DFT results

At the r2SCAN-D4//ωB97X-D3(BJ) level, the gas-phase dissociative ionization e⁻ + LaCl3(NMe3) → LaCl2(NMe3)⁺ + Cl + 2 e⁻ (remark: not checked against measurements) shows a thermochemical threshold energy at 0 K of 10.55 eV.